[DFT-r2SCAN] CsNaSc2Ir10Ge4 in P4/mmm, No. 123: formation energy = -0.42 eV/atom